Calculated properties

| Formula | Case | Theory | Remark | Thermodynamically stable charge state for all Fermi levels in the Si0.75Ge0.25 gap [e] |
|---|---|---|---|---|
| B on Si's site near the interface of SiO2 on Si0.75Ge0.25(001) strained to Si | at a depth of 1.1 Å in amorphous SiO2 from interface 1, 4-fold coordinated by O | HISS | one site in one model; shallow levels aren't counted | -1 |